DFT results

[r²SCAN] CaIr12B6 [R-3m]: Ir 5d PDOS per atom integrated over occupied states = 7.8, DOS-weighted average of E − E_F over occupied Ir 5d states = -3.88 eV, B 2p PDOS per atom integrated over occupied states = 2.6, DOS-weighted average of E − E_F over occupied B 2p states = -5.46 eV
[r2SCAN+rVV10] CsTlGeOS2 [C2/m]: hole mass along the b-axis = 0.45 m0, effective mass of holes normal to the (100) plane = 2.4 m0, effective mass of holes in the c direction = 7.3 m0